DFT results

| Crystal | Symmetry | Functional | Remark | Hole mass (harmonic mean over directions) [m_e] |
|---|---|---|---|---|
| cesium titanium oxide Cs<sub>2</sub>Ti<sub>2</sub>O<sub>5</sub> | No. 12 | WC | doubtful | 4.022 |